Simulation summary

LaYBi<sub>2</sub> [#166], neutral Li at an interstitial site (Li<sub>i</sub>), 28-atom cell by N12 -> electronic DOS in a window of about ±0.4 eV centered on the Fermi energy 0.275 states/eV per atom
La<sub>3</sub>PdSn<sub>3</sub>Ge<sub>2</sub> [#157], neutral Sn-site vacancy (V<sub>Sn</sub>), 27-atom cell by DFT (r2SCAN) -> electronic DOS in a window of about ±0.4 eV centered on the Fermi energy 0.508 states/eV per atom
Ti<sub>6</sub>C<sub>2</sub>NO<sub>3</sub> [#12], neutral C-site vacancy (V<sub>C</sub>), 36-atom cell by DFT (PBEsol) -> electronic DOS in a window of about ±0.4 eV centered on the Fermi energy 0.471 states/eV per atom
La2ScRh4P3 [P-4m2], neutral La interstitial, 30-atom cell by DFT (r2SCAN) -> electronic DOS in a window of about ±0.4 eV centered on the Fermi energy 0.579 states/eV per atom
Co<sub>2</sub>AlSi<sub>2</sub> [#164], Cr replacing Al (Cr<sub>Al</sub>), 1 in 6 by DFT (r2SCAN) -> electronic DOS in a window of about ±0.4 eV centered on the Fermi energy 0.413 states/eV per atom, near-E<sub>F</sub> spin polarization 15.29 %, total spin magnetic moment of the cell 3.146 μB, maximum site-projected spin moment 2.695 μB
SrAg<sub>6</sub>Zn<sub>6</sub> [#12], neutral Zn-on-Ag antisite defect (Zn<sub>Ag</sub>) (site 2 of 3), 26-atom cell by HSEsol -> electronic DOS in a window of about ±0.4 eV centered on the Fermi energy 0.270 states/eV per atom
Fe<sub>4</sub>Pt<sub>3</sub>Pd [#123] by DFT (PBEsol) -> electronic DOS in a window of about ±0.4 eV centered on the Fermi energy 0.767 states/eV per atom, near-E<sub>F</sub> spin polarization -34.60 %, maximum site-projected spin moment 2.923 μB
HfZrTi2Si8 [Pm], neutral Si vacancy (site 6 of 8), 24-atom cell by DFT (r2SCAN) -> electronic DOS in a window of about ±0.4 eV centered on the Fermi energy 0.295 states/eV per atom
Rh<sub>3</sub>Zn<sub>2</sub>Al [#65] by hybrid DFT (HSE06) -> electronic DOS in a window of about ±0.4 eV centered on the Fermi energy 0.267 states/eV per atom
Pt<sub>5</sub>Se<sub>8</sub>Te<sub>2</sub> [#164], neutral Se-on-Pt antisite defect (Se<sub>Pt</sub>) (site 2 of 3), 45-atom cell by DFT (LDA) -> electronic DOS in a window of about ±0.4 eV centered on the Fermi energy 0.323 states/eV per atom
Hf<sub>4</sub>CuGa [#124], neutral B at an interstitial site (B<sub>i</sub>), 24-atom cell by rev-vdW-DF2 -> electronic DOS in a window of about ±0.4 eV centered on the Fermi energy 0.949 states/eV per atom
Ti5Co3 [P4/mmm], Mg substituting for Ti (site 1 of 3), 1 in 20 by DFT (r2SCAN) (remark: doubtful) -> electronic DOS in a window of about ±0.4 eV centered on the Fermi energy 0.762 states/eV per atom, near-E<sub>F</sub> spin polarization 15.20 %, total spin magnetic moment of the cell 6.584 μB, maximum site-projected spin moment 1.268 μB
Ag<sub>3</sub>CuAl<sub>2</sub> [#156] by HSE12s -> electronic DOS in a window of about ±0.4 eV centered on the Fermi energy 0.249 states/eV per atom
Mo<sub>3</sub>VSe<sub>7</sub>Te [#8], As replacing Se (As<sub>Se</sub>) (site 3 of 5), 1 in 28 by HSE12 -> electronic DOS in a window of about ±0.4 eV centered on the Fermi energy 0.265 states/eV per atom
Sr4TaTi3O12 [Im-3m], neutral O vacancy (next to 2 Ti), 40-atom cell by r²SCAN+rVV10 -> electronic DOS in a window of about ±0.4 eV centered on the Fermi energy 0.248 states/eV per atom
Mo<sub>4</sub>CP [#97] by DFT (PBEsol) -> electronic DOS in a window of about ±0.4 eV centered on the Fermi energy 0.671 states/eV per atom, alloy formation enthalpy from the I4/mcm parent compounds Mo<sub>2</sub>P and Mo<sub>2</sub>C 122.5 meV/atom
La<sub>2</sub>ZnIn [#123], neutral In-site vacancy (V<sub>In</sub>), 32-atom cell by vdW-DF -> electronic DOS in a window of about ±0.4 eV centered on the Fermi energy 0.946 states/eV per atom
CaIrGa3 [I4mm] by OFR2 -> electronic DOS in a window of about ±0.4 eV centered on the Fermi energy 0.455 states/eV per atom
Zr10Mo10B2C13 [P1], middle pair by hybrid DFT (HSE06) -> electronic DOS in a window of about ±0.4 eV centered on the Fermi energy 0.370 states/eV per atom
HfNb<sub>2</sub>C<sub>3</sub> [#164] by DFT (r2SCAN) -> electronic DOS in a window of about ±0.4 eV centered on the Fermi energy 0.289 states/eV per atom
Sr<sub>9</sub>CaSi<sub>6</sub> [#12], Ba replacing Sr (Ba<sub>Sr</sub>) (4-fold site), 1 in 18 by vdW-DF -> electronic DOS in a window of about ±0.4 eV centered on the Fermi energy 0.488 states/eV per atom
TaSn<sub>3</sub>S<sub>8</sub> [#164], As replacing S (As<sub>S</sub>) (site 4 of 4), 1 in 24 by HSE06+D3(BJ) -> electronic DOS in a window of about ±0.4 eV centered on the Fermi energy 0.214 states/eV per atom
Ba4Ag3Ga [Pmm2] by r²SCAN+D4 -> electronic DOS in a window of about ±0.4 eV centered on the Fermi energy 0.782 states/eV per atom
La2Rh3ZnSi4 [P-4m2] by MS-B86bl -> electronic DOS in a window of about ±0.4 eV centered on the Fermi energy 0.609 states/eV per atom
vanadium aluminum carbide MAX phase [#194], Hf replacing vanadium (Hf<sub>V</sub>), 1 in 16 by BLYP -> electronic DOS in a window of about ±0.4 eV centered on the Fermi energy 0.555 states/eV per atom
Cr<sub>2</sub>Ir<sub>9</sub>Ni [#123] by DFT (PBEsol) -> electronic DOS in a window of about ±0.4 eV centered on the Fermi energy 0.918 states/eV per atom, near-E<sub>F</sub> spin polarization 9.97 %, maximum site-projected spin moment 0.870 μB
Ba<sub>4</sub>Ag<sub>3</sub>Cu [#25], neutral Ba-site vacancy (V<sub>Ba</sub>) (next to 5 Ag and 2 Cu), 32-atom cell by hybrid DFT (HSE06) -> electronic DOS in a window of about ±0.4 eV centered on the Fermi energy 0.613 states/eV per atom
Ba<sub>2</sub>Ru<sub>2</sub>AsP [#74] by HISS -> electronic DOS in a window of about ±0.4 eV centered on the Fermi energy 0.435 states/eV per atom, alloy formation enthalpy from the P4/nmm parent compounds BaRuP and BaRuAs 1.597 meV/atom
Sc<sub>2</sub>Fe<sub>3</sub>Ir [#166], Ni replacing Fe (Ni<sub>Fe</sub>), 1 in 12 by EV93 -> electronic DOS in a window of about ±0.4 eV centered on the Fermi energy 0.786 states/eV per atom, near-E<sub>F</sub> spin polarization -13.23 %, total spin magnetic moment of the cell 20.93 μB, maximum site-projected spin moment 2.198 μB
HfTa2Si2 [P4/mbm], neutral Hf vacancy, 30-atom cell by hybrid DFT (HSE06) -> electronic DOS in a window of about ±0.4 eV centered on the Fermi energy 0.268 states/eV per atom
NdIrSi<sub>3</sub> [#107], neutral Nd-site vacancy (V<sub>Nd</sub>), 25-atom cell by DFT (PBEsol) -> electronic DOS in a window of about ±0.4 eV centered on the Fermi energy 1.161 states/eV per atom, near-E<sub>F</sub> spin polarization 69.98 %, total spin magnetic moment of the cell 12.87 μB, maximum site-projected spin moment 3.136 μB
MgZnSn [#36] by GAM (remark: doubtful) -> electronic DOS in a window of about ±0.4 eV centered on the Fermi energy 0.305 states/eV per atom